First-principles data

| formula | space group | method | result |
|---|---|---|---|
| BiPdCl6 | C2/m | r2SCAN+rVV10 | electron effective mass m* parallel to the reciprocal axis a* 0.73 m0; electron effective mass along the c axis 0.92 m0; conduction-band effective mass along b 1.3 m0 |
| BaF3 | Pmmn | r²SCAN | conduction-band effective mass along b 4.5 m0 |
| Ba4AcIr3O12 | C2/m | r²SCAN | me* along a 1.4 m0; conduction-band effective mass along b 10 m0 |
| GdAgSe2 | I41md | r2SCAN+rVV10 | in-plane (ab) electron effective mass 0.85 m0; electron effective mass along the c axis 0.55 m0 |
| Rb2PoBr6 | I4/m | r2SCAN+rVV10 | in-plane (ab) electron effective mass 0.59 m0; electron effective mass along the c axis 0.52 m0 |
| C6H5NO4S | P21/c | r2SCAN+rVV10 | conduction-band effective mass along b 3.4 m0; me* along a 5.8 m0 |
| HgAl2TeSe3 | P1 | r2SCAN+rVV10 | electron m* at 12° relative to [1−10] 0.16 m0; electron m* at 13° relative to [110] 0.18 m0; electron effective mass along a direction 7° from the reciprocal axis c* 0.36 m0 |
| NdP3O9·3H2O | P-6 | r²SCAN | in-plane (ab) electron effective mass 0.53 m0; electron effective mass along the c axis 0.56 m0 |